Calculated properties

binary-encounter-Bethe (BEB) theory on G0W0 levels//ωB97X-D3(BJ) predicts that gaseous Zr(NCO)4 (name: tetrakis(isocyanato)zirconium) (remark: not checked against measurements) has a 100 eV total electron ionisation (EI) cross-section of 21.9 Å², a 200 eV total electron ionisation (EI) cross-section of 18.6 Å², a 500 eV total electron ionisation (EI) cross-section of 11.5 Å² and a 1000 eV total electron ionisation (EI) cross-section of 7.15 Å².
binary-encounter-Bethe (BEB) theory on G0W0 levels//ωB97X-D3(BJ) predicts that gaseous CoHF2 (name: difluorohydridocobalt) (remark: not checked against measurements) has a 100 eV total electron ionisation (EI) cross-section of 6.22 Å², a 200 eV total electron ionisation (EI) cross-section of 5.91 Å², a 500 eV total electron ionisation (EI) cross-section of 4.10 Å² and a 1000 eV total electron ionisation (EI) cross-section of 2.68 Å².
binary-encounter-Bethe (BEB) theory on G0W0 levels//ωB97X-D3(BJ) predicts that gaseous MoO2EtCl (name: chloro(ethyl)dioxomolybdenum) (remark: not checked against measurements) has a 100 eV total electron ionisation (EI) cross-section of 16.2 Å², a 200 eV total electron ionisation (EI) cross-section of 13.2 Å², a 500 eV total electron ionisation (EI) cross-section of 7.93 Å² and a 1000 eV total electron ionisation (EI) cross-section of 4.85 Å².
binary-encounter-Bethe (BEB) theory on G0W0 levels//ωB97X-D3(BJ) predicts that gaseous ZnHCl (name: chlorohydridozinc) (remark: not checked against measurements) has a 100 eV total electron ionisation (EI) cross-section of 6.70 Å², a 200 eV total electron ionisation (EI) cross-section of 5.59 Å², a 500 eV total electron ionisation (EI) cross-section of 3.59 Å² and a 1000 eV total electron ionisation (EI) cross-section of 2.30 Å².
binary-encounter-Bethe (BEB) theory on G0W0 levels//ωB97X-D3(BJ) gives gaseous CrOBr3 (name: tribromooxochromium) (remark: not checked against measurements) a 100 eV total electron ionisation (EI) cross-section of 16.3 Å², a 200 eV total electron ionisation (EI) cross-section of 12.8 Å², a 500 eV total electron ionisation (EI) cross-section of 7.53 Å² and a 1000 eV total electron ionisation (EI) cross-section of 4.57 Å².
binary-encounter-Bethe (BEB) theory on G0W0 levels//ωB97X-D3(BJ) gives gaseous MeCHO (name: acetaldehyde) (remark: not checked against measurements) a 100 eV total electron ionisation (EI) cross-section of 6.60 Å², a 200 eV total electron ionisation (EI) cross-section of 5.44 Å², a 500 eV total electron ionisation (EI) cross-section of 3.29 Å² and a 1000 eV total electron ionisation (EI) cross-section of 2.02 Å².
binary-encounter-Bethe (BEB) theory on G0W0 levels//ωB97X-D3(BJ) predicts that gaseous MoCl5(SH) (name: pentachloro(sulfanyl)molybdenum) (remark: not checked against measurements) has a 100 eV total electron ionisation (EI) cross-section of 25.4 Å², a 200 eV total electron ionisation (EI) cross-section of 19.5 Å², a 500 eV total electron ionisation (EI) cross-section of 11.1 Å² and a 1000 eV total electron ionisation (EI) cross-section of 6.66 Å².
binary-encounter-Bethe (BEB) theory on G0W0 levels//ωB97X-D3(BJ) gives gaseous AlCl2(NH2) (name: amidodichloroaluminium) (remark: not checked against measurements) a 100 eV total electron ionisation (EI) cross-section of 11.5 Å², a 200 eV total electron ionisation (EI) cross-section of 8.88 Å², a 500 eV total electron ionisation (EI) cross-section of 5.08 Å² and a 1000 eV total electron ionisation (EI) cross-section of 3.05 Å².